Simulation summary

With DFT (r2SCAN), we obtain for AgAu6 (R-3) a states at the Fermi level per eV per atom of its element (Ag 4d) of 0.044 and a states at the Fermi level per eV per atom of its element (Au 5d) of 0.081. Calculations on Rh3AgZn4 (P4/mmm) with DFT (r2SCAN) yield a states at the Fermi level per eV per atom of its element (Rh 4d) of 0.63, a states at the Fermi level per eV per atom of its element (Ag 4d) of 0.030 and a states at the Fermi level per eV per atom of its element (Zn 3d) of 0.014. With DFT (r2SCAN), we obtain for BaAu2GaSn (P4/nmm) a states at the Fermi level per eV per atom of its element (Ba 5d) of 0.66, a states at the Fermi level per eV per atom of its element (Au 5d) of 0.11, a states at the Fermi level per eV per atom of its element (Ga 4s) of 0.068, a states at the Fermi level per eV per atom of its element (Ga 4p) of 0.92, a states at the Fermi level per eV per atom of its element (Sn 5s) of 0.090 and a states at the Fermi level per eV per atom of its element (Sn 5p) of 0.43. Calculations on YMg11Al (C2/m) with DFT (r2SCAN) yield a states at the Fermi level per eV per atom of its element (Y 4d) of 1.08 and a states at the Fermi level per eV per atom of its element (Al 3p) of 0.36.